Calculated properties

At the PBE0-D3(BJ)/SMD//B3LYP-D4 level, neutral hydrolysis of the Si–O bond in the Zr silicate model cluster Si(OH)3-OZr(OH)3 in water (competing associative path, not the lowest found, 3 extra explicit waters, pure water) (remark: this method missed its lab check; the metal has fewer neighbors than in many solids, so may react far more easily than its film; the metal may hold too few waters; forms with a further bridge, which can be much lower, were left out) shows a free energy of activation ΔG_act (25 °C, max. rise from reactants or any prior minimum) of 84.9 kJ/mol.